{"formula": "the reaction Ti(N(CH3)2)(NH2)* → Ti(N(CH3)2)(NH)* + H* on N/Ti-terminated TiN(100)", "xc": "harmonic transition-state theory on optB88-vdW//rev-vdW-DF2", "remark": "the same calculation in rev-vdW-DF2 missed its lab check on barriers; the barrier may be too low, as DFT didn't follow the whole path", "log10 of the forward rate constant in s⁻¹ (200 °C)": 5.3, "log10 of the forward rate constant in s⁻¹ (300 °C)": 6.7, "log10 of the forward rate constant in s⁻¹ (400 °C)": 7.6, "log10 of the backward rate constant in s⁻¹ (300 °C, per site at unit coverages)": 10.4}